Computed values

crystal  case  theory  remark  ν̃_harm [cm-1]
(101) surface of α-cristobalite SiO2 with 4.9 Q³ silanols/nm²  band of the Si-O stretch of O bonded to Hf and Si (mixed with the Hf-O stretch of O bonded to Hf and Si; one mode per cell) at the reacting site before the step Hf-O-H* + SiMe3(NMe2) → Hf-O-SiMe3* + HNMe2 (earlier: HfCl4 binds at O-H and loses Cl as HCl, then H2O replaces the grafted group's Cl with OH, releasing HCl (three times)), 1.6 nm² supercell  rev-vdW-DF2  such values missed their lab check in r2SCAN+rVV10  1017